{"formula": "tetragonal TaTiSb", "sg": "P4/nmm", "case": "lattice parameters set to HfTiSb values", "xc": "DFT-PBEsol", "density of states within about 0.2 eV of the Fermi level [states/eV per atom]": 0.756, "Drude plasma energy (mean over directions) [eV]": 4.096, "Drude plasma energy (in the basal plane) [eV]": 4.662, "Drude plasma energy (along c) [eV]": 2.619, "resistivity times mean free path, ρλ (mean over directions) [10⁻¹⁶ Ω m²]": 12.35, "resistivity times mean free path, ρλ (in the basal plane) [10⁻¹⁶ Ω m²]": 9.632}
{"formula": "tetragonal PrRhSi", "sg": "P4/nmm", "xc": "DFT-HSE06", "density of states within about 0.2 eV of the Fermi level [states/eV per atom]": 0.466, "spin polarisation near the Fermi level [%]": 70.97, "largest spin moment on one atom [μB]": 2.080}
{"formula": "trigonal HfNbSi2C4", "sg": "P3m1", "case": "-1.5% (0001) biaxial strain", "xc": "MS2", "density of states within about 0.2 eV of the Fermi level [states/eV per atom]": 0.381}
{"formula": "tetragonal Ti2VSn", "sg": "P4/mmm", "case": "lattice parameters set to Ti2TaSn values", "xc": "DFT-PBEsol", "density of states within about 0.2 eV of the Fermi level [states/eV per atom]": 0.903, "mean Fermi velocity [10⁵ m/s]": 2.725, "Drude plasma energy (mean over directions) [eV]": 3.450, "Drude plasma energy (in the basal plane) [eV]": 3.334, "Drude plasma energy (along c) [eV]": 3.670, "resistivity times mean free path, ρλ (mean over directions) [10⁻¹⁶ Ω m²]": 13.11}
{"formula": "1T-platinum ditelluride", "case": "+0.75% [1-100]/[11-20] shear strain", "xc": "DFT-PBEsol", "density of states within about 0.2 eV of the Fermi level [states/eV per atom]": 0.418, "mean Fermi velocity [10⁵ m/s]": 5.802, "energy relative to the unstrained cell [meV/atom]": 0.246, "shear stress [GPa]": 0.422}
{"formula": "YPd", "sg": "Cmcm", "xc": "vdW-DF-cx", "density of states within about 0.2 eV of the Fermi level [states/eV per atom]": 0.662, "mean Fermi velocity [10⁵ m/s]": 4.717}
{"formula": "orthorhombic RuIrO4", "sg": "Cmmm", "xc": "DFT-PBEsol", "density of states within about 0.2 eV of the Fermi level [states/eV per atom]": 0.467, "shear modulus (Hill average) [GPa]": 104.1, "Young's modulus (Hill average) [GPa]": 279.1, "Drude plasma energy (mean over directions) [eV]": 3.478, "resistivity times mean free path, ρλ (mean over directions) [10⁻¹⁶ Ω m²]": 13.71, "Poisson's ratio (Hill average)": 0.341}
{"formula": "RhSn2", "sg": "Fm-3m", "case": "+2% biaxial strain in the (001) plane", "xc": "WC", "density of states within about 0.2 eV of the Fermi level [states/eV per atom]": 0.404, "mean Fermi velocity [10⁵ m/s]": 7.944, "energy relative to the unstrained cell [meV/atom]": 7.986, "mean in-plane stress, positive in tension [GPa]": 3.027}